Computed values

Crystal  Space group  Functional  Remark  net magnetization [μ_B/atom]
Ta2MoO8  Cmm2, #35  r2SCAN+rVV10  -  0.00
Hf2O  P-31m  PBEsol  -  0.00
Fr4Pd  Cmcm, #63  r2SCAN+rVV10  -  0.00
Sr3Ca3Pb2O8  R3m, #160  r2SCAN  -  0.00
Lu3SbTe2  P-3m1, #164  vdW-DF-cx  -  0.00
NdGaO3  Pnma  HSE06  4f moments left out  0.00
Pb2BiIn3S8  C2/m, #12  r2SCAN  -  0.00
ScMgAl2  P4/mmm, #123  r2SCAN+rVV10  -  0.00